(2×1) Si(100) with F on every dimer atom, one each, etch step (*Si)SiF3 + F2(g) → *SiF + SiF4(g) (F2 breaking the last Si-Si back bond; once the site has reacted with 2 F2; Ge in place of one of the site's Si neighbours), lateral cell area of 1.18 nm²
functional: ωB97M-V//r2SCAN+rVV10
remark: not checked against measurements
energy change of reaction, separated reactants to products after desorption: -7.60 eV

low-density amorphous structure of InGaZnO₄ at 5.24 grams per cubic centimetre, O atom (bonded to 2 Ga and 1 Zn; 3.15 Å from the defect) at an O vacancy (charge +2; the missing O was bonded to 1 In and 2 Ga; nearest metals Ga at 1.9 Å, Ga at 2.2 Å, In at 2.7 Å, Ga at 3.2 Å and Zn at 3.5 Å)
functional: HSE06 on r2SCAN geometries
remark: such values missed their lab check; a learned potential made the glass
electric quadrupole coupling constant C_Q of the O-17 nucleus: 4.17 MHz

methylated amorphous SiO₂ as a model for SiOCH, with 2.8 Si–CH₃ nm⁻² and 1.4 OH nm⁻², reaction O-H* + Ru(EtCp)(dmpd) → O-Ru(EtCp)* + Hdmpd (Ru(EtCp)(dmpd) = (2,4-dimethylpentadienyl)(ethylcyclopentadienyl)ruthenium) at a full inhibitor layer of butylphosphonic acid (bound by BuPO3H2 + OH* → PC4H10O3* + H2O; 0.7 per nm²), at a gas pressure of 10 Pa, in a 1.45 nm² simulation cell
functional: transition-state theory on HSE06-D3(BJ)//r2SCAN+rVV10
remark: not checked against measurements; from a constrained structure, not a true saddle; one patch of a glass that a learned potential made; the slab may have a lower form; the top may be a constrained point on the way into the layer; with estimated vibrations
common logarithm of the forward reaction rate coefficient (per second, from the adsorbed state) at 250 °C: -8.1

interstitial O at the asymmetric 48.9° grain boundary (1 -4 0)/(-10 -2 7) (Σ51) in bcc Mo, site ranked 89 of 121 from the most stable by a learned potential, 0.81 solute atoms per nm²
functional: PBEsol
remark: not checked against measurements
segregation energy E_seg, referenced to the lowest-energy site in bulk Mo (negative means segregation is favorable): -0.80 eV

m-hafnium dioxide, Mn dopant on a Hf site, charge +1, spin 2, about C1 symmetry, nucleus: O with 1 Mn at 1.93 Å and 2 Hf at 2.14 to 2.24 Å, 1.93 Å from the atom with the most spin
functional: PBEsol on HSE06 geometries
remark: the ground state is unsure
isotropic hyperfine interaction with the oxygen-17 nucleus: -0.99 MHz
A_dip(¹⁷O) (A∥ = A_iso + 2A_dip): 4.13 MHz
¹⁷O quadrupolar coupling constant C_Q: -4.24 MHz
atomic spin population (Voronoi partitioning): 0.125 electrons

bare Ru(0001), tricarbonyl(trimethylenemethane)ruthenium adsorbed on a full inhibitor layer of pentanenitrile (bound by BuCN → C5H8N* + ½ H2; 2.5 per nm²), less one molecule per cell,, 1.57 nm² cell
functional: transition-state theory on optB88-vdW//r2SCAN+rVV10
remark: not checked against measurements; with estimated vibrations
Arrhenius desorption activation energy of the intact molecule at 250 °C: 2.84 eV
log10 of the molecular desorption rate constant in s⁻¹ at 150 °C: -15.6
log10 of the molecular desorption rate constant in s⁻¹ at 250 °C: -9.1
log10 of the molecular desorption rate constant in s⁻¹ at 350 °C: -4.8

gas-phase DEA process e⁻ + Rh(O₂CH) → Rh + O₂CH⁻
functional: CCSD(T)//ωB97X-D3(BJ)
remark: not checked against measurements; a ground state's spin is unsure; an atom's spin-orbit lowering may be too small
thermochemical reaction threshold ΔE(0 K): 0.25 eV

gaseous InMe2F, name: fluorodimethylindium
functional: ωB97M-V without VV10//ωB97X-D3(BJ)
remark: not checked against measurements
average static electronic dipole polarizability: 9.17 Å3